First-principles data

Compound; Case; Theory; Bader charge of N (one atom 3.3 Å from the defect's centre) [e]; Bader charge of Al (one atom 3.4 Å from the defect's centre) [e]; Bader charge of N (one atom 3.5 Å from the defect's centre) [e]; Bader charge of Al (mean over 3 atoms 4.0 Å from the defect's centre) [e]; Bader charge of Al (one atom 4.6 Å from the defect's centre) [e]
w-AlN; boron–zirconium complex (B_Al–Zr_Al), net charge +1 e; r²SCAN; -2.39; 2.40; -2.19; 2.40; 2.40